Simulation summary

Formula; Space group; System; Functional; Remark; Result
CuAu-I ordered In0.5Ga0.5As; #115; vacancy-assisted diffusion of substitutional N on As sites, an ordered alloy, path: the lowest for long-range travel along one line, charge +1; HSE06; "a rival form or path lies close; not checked against measurements"; "ΔP_min, lowest principal value of the transition-state elastic dipole tensor less the orientational average of the ground-state one (P > 0 for expansion) -8.4 eV; intermediate principal component of the activation elastic dipole, saddle point minus orientation-averaged ground state (positive if it expands the crystal) 9.8 eV; largest principal value of the saddle-point elastic dipole tensor relative to the orientationally averaged ground-state dipole tensor (positive for lattice expansion) 11.7 eV"
3C-SiC; #216; Cr hopping between interstitial positions, path: the lowest for long-range travel, charge +1; PBEsol; not checked against measurements; "barrier height for migration 3.24 eV; migration volume (positive if pressure raises the barrier) 4.0 Å^3; slope of migration energy vs. tensile biaxial strain in the (001) plane -72 meV/%; lowest (signed) strain coefficient of the migration energy among orientations, under uniaxial tension along [110] -90 meV/%; largest (most positive) strain coefficient of the migration energy among orientations, under uniaxial tension along [110] 14 meV/%"
Pt adatom on a free-standing 1T-ZrS2 monolayer containing a single top-layer S vacancy; -; adsorption from the upper side, relaxed; r2SCAN+rVV10; this method missed its lab check; height above the mid-plane of the sheet 1.54 Å
reaction Ru(Me-amd)2* + O* → Ru(Me-amd)* + CH3NC(CH3)(O)NCH3* on Ru(0001); -; Me-amd: N,N'-dimethylacetamidinate; rev-vdW-DF2; this method puts whole depositions too far uphill; ΔE_r (each adsorbed species calculated separately) 1.39 eV
bare Si(100), with buckled dimers (p(2×2)); -; band of the antisymmetric C-H stretch of CH3 bonded to Si (6 modes per cell) at the reacting site after the step SiMe3Cl → SiMe3* + Cl*, 1.2 nm² cell; PBEsol; "not checked against measurements; the product may have lower forms"; IR band intensity per simulation cell (electric field along the surface normal) 6.2 km/mol
Ni(NH2) → Ni + NH2 (gas phase); -; -; B2GP-PLYP-D3(BJ)//ωB97X-D3(BJ); "not checked against measurements; the double hybrid and the other functionals disagree; spin-contaminated; an electronic state is unsure"; bond strength (BDE, 0 K) 1.78 eV
3-layer stack of MoSi2N4 in AbBcBbA BcCaCcB CaAbAaC stacking; -; stacking listed bottom to top, anions in uppercase; r2SCAN+rVV10; -; "vdW gap d_vdW between layers 1 and 2 from the bottom (atomic plane to atomic plane) 2.994 Å; vdW gap d_vdW between layers 2 and 3 from the bottom (atomic plane to atomic plane) 2.993 Å"
reaction Ti(C6H6)* → Ti(cyclo[CCHCHCHCHCH])* + H* on Si-terminated TiSi(210) (axes b < c < a); -; -; optB88-vdW//rev-vdW-DF2; this method puts whole depositions too far uphill; ΔE_r (each adsorbed species calculated separately) 0.06 eV
NH2/NH-terminated β-Si3N4(0001) (6.0 NH2 nm⁻², 6.0 NH nm⁻²); -; "band of the rock of CH3 bonded to Si (mixed with the antisymmetric Si-C stretch of CH3 bonded to Si; the 4th highest in wavenumber of 4 such; one mode per cell) at the reacting site after the step N-H* + SiMe3(NMe2) → N-SiMe2(NMe2)* + CH4, 1.5 nm² surface cell"; rev-vdW-DF2; "not checked against measurements; the product may have lower forms"; IR band intensity per simulation cell (electric field along the surface normal) 0.0 km/mol
reaction MoI4(g) + 3 SiH4(g) → MoSi2(s) + SiI4(g) + 6 H2(g); -; -; rev-vdW-DF2; this method missed its lab check, putting depositions too far uphill; "electronic energy of reaction -3.53 eV; reaction Gibbs energy at 200 °C with all gaseous species at partial pressures of 1 bar -4.90 eV; reaction Gibbs energy at 300 °C with all gaseous species at partial pressures of 1 bar -5.15 eV; reaction Gibbs energy at 400 °C with all gaseous species at partial pressures of 1 bar -5.41 eV"
2H-WSe2; P63/mmc; Rh on W's site; r2SCAN+rVV10; the spin is unsure; "number of singly occupied orbitals in the +1 charge state 0.0; number of singly occupied orbitals in the -1 charge state 0.0; number of singly occupied orbitals in the -2 charge state 1; m_loc(Rh), q = -2, PAW-sphere projection 0.14 μB"
gamma-MoNi3; -; axes labelled so that a is shorter than b; r2SCAN + SOC; not checked against measurements; "λ_ep 0.322; a-axis transport EPC constant 0.343; transport electron-phonon coupling constant λ_tr along b 0.312; c-axis transport electron–phonon coupling constant 0.338; ω_log 21.8 meV"
Cu(111) (clean surface); -; "reaction [C2H2O2]H* + RuO4 → [C2H2O2]ORuO2(OH)* at a full inhibitor layer of acetic acid (bound by AcOH → C2H3O2* + ½ H2; 6.7 per nm²), surface cell area 1.48 nm²"; rev-vdW-DF2//r2SCAN+rVV10; "not checked against measurements; from a constrained structure, not a true saddle"; ΔE‡ relative to the separated reactants -0.36 eV
cubic Rh; #225; Rh-site Cr impurity at the edge dislocation (b = 1/2⟨110⟩), Burgers vector b = 1/2⟨110⟩, ξ = ⟨112⟩, glide on (111), linear defect density of 1 per 9.3 Å; PBEsol; -; "shortest bond length of Cr at the dislocation core 2.52 Å; q_Löwdin(Cr) at the dislocation core 0.37 e; distance r from the core center, most stable site 3.9 Å; excess Voronoi cell volume at its preferred segregation site in the solute-free core -2.9 %"
Ba-doped tetragonal (P42/nmc) Hf0.5Zr0.5O2 with Ba on 3.12% of cation sites and compensating vacancies on 1.56% of O sites; -; ε_xx = ε_yy = -1% referred to the polar phase's (111) plane, this phase's own lowest-energy orientation, one SQS realization, Zr16Hf15BaO63; r2SCAN+rVV10; "not checked against measurements; the tetragonal cell is distorted, and is tetragonal only on average"; average high-frequency dielectric constant ε_∞ 4.90
clean (110) surface of Mo; -; reaction BH3 → BH2* + H* (dissociative adsorption), 1.12 nm² supercell; rev-vdW-DF2//r2SCAN+rVV10; not checked against measurements; "adsorption energy of the reactant before it reacts (negative values mean binding) -2.97 eV; E(product) − E(separated reactants) -2.88 eV; ΔE_rxn from the separated reactants to the product, at the most favourable site found -3.18 eV"
Sn adatom on bare TiN(100); -; unreacted with the surface; r2SCAN+rVV10; this method missed its lab check; adatom adsorption energy vs. free atom, sign chosen so that positive means bound 3.01 eV
freestanding HfO2 membrane with (010) faces and 6 cation layers, derived from the monoclinic P21/c polymorph; -; HCl coverage of 1 per 26 Å² on each side; r2SCAN+rVV10; "not checked against measurements; sensitive to the arrangement of H"; "absolute value of the vacuum-level discontinuity across the film 0.00 eV; ΔIP vs. bare film (bulk VBM reference, mean of both surfaces) 0.09 eV"
Cl substituting for Mo at the coincidence interface of tetragonal MoSi2(110) with Ti-terminated TiN(111); -; substituting on the most open Mo site, one solute atom per 0.71 nm², matched at 4:9 surface cells, rotated by 0.1°, TiN strained by 0.9% and 0.6%; r2SCAN; "not checked against measurements; an idealized interface, with no sites tried inside the TiN"; segregation energy relative to a substitutional site in bulk MoSi2 (negative = favorable segregation) -3.35 eV
(Li, Ti)-codoped w-AlN with Li on 2.08% and Ti on 4.17% of cation sites; -; zero stress, one Al45Ti2LiN48 special quasirandom structure (SQS), single-domain; LDA; the same calculation in r2SCAN+rVV10 missed its lab check; "piezoelectric strain coefficient d33 7.5 pm/V; piezoelectric strain coefficient d31 -3.0 pm/V; piezoelectric strain coefficient d15 -3.0 pm/V; effective d33,f of a film clamped by its substrate, along c 5.39 pm/V"
isolated Tc⁰–Au⁰ atom pair; -; lowest electronic state found, relative to the separated-atom limit; scalar-relativistic MP2; not checked against measurements; "interaction energy at a separation of 1.5 Å 26.49 eV; interaction energy at a separation of 1.6 Å 16.83 eV; interaction energy at a separation of 1.8 Å 5.718 eV; interaction energy at a separation of 2 Å 0.732 eV; interaction energy at a separation of 2.2 Å -1.534 eV"
LuSi; Cmcm; -; r2SCAN + SOC + Boltzmann transport; the same calculation in r2SCAN missed its lab check; "ρ_ph along the a axis at 373 K 67.3 micro-ohm cm; electrical resistivity due to phonon scattering at 373 K, current along b 40.8 micro-ohm cm; electron-phonon resistivity at 373 K along [001] 12.3 micro-ohm cm; orientationally averaged phonon-limited resistivity at 373 K 24.8 micro-ohm cm"
the gas-phase dissociation MeCHO → CH2CHO + H; -; parent molecule: acetaldehyde; PBE0-D3(BJ)//ωB97X-D3(BJ); not checked against measurements; bond strength (BDE, 0 K) 3.89 eV
gas-phase reaction Hf(MeCp)2(CH3)2 + SiH3OH → Hf(OSiH3)(MeCp)2(CH3) + CH4; -; "second reactant: a molecular model of a lone silanol, in its smallest model; surface modeled: silica"; r2SCAN-D4//ωB97X-D3(BJ); not checked against measurements; activation enthalpy at 298 K relative to the separated reactants on the singlet surface 4.7 kJ mol⁻¹